Formula	Symmetry	Theory	Remark	Result
trigonal Zn₅HgS₃Te₃	P3m1, #156	DFT (PBE)	-	V/N 25.8 Å^3/atom
ZrSnS4	P2/m	HSE06 hybrid DFT	doubtful: the step to a band edge, which was taken from another method's bands, may not hold here	calculated minimum direct band gap 1.305 eV